Compound, Symmetry, Theory, Calculated band gap [eV]
Sn8GePb7, "P-4, tetragonal", AM05, 0.00